Calculated properties

[binary-encounter-Bethe (BEB) theory on Hartree-Fock orbitals with an ωB97M-V threshold] gaseous GeH3(iPr), name: isopropylgermane (remark: not checked against measurements): electron collisional ionisation rate coefficient in a Maxwellian plasma with kT_e = 2 eV = 2.4e-16 m³/s, electron collisional ionisation rate coefficient in a Maxwellian plasma with kT_e = 3 eV = 2.2e-15 m³/s, electron collisional ionisation rate coefficient in a Maxwellian plasma with kT_e = 5 eV = 1.6e-14 m³/s, electron collisional ionisation rate coefficient in a Maxwellian plasma with kT_e = 10 eV = 8.7e-14 m³/s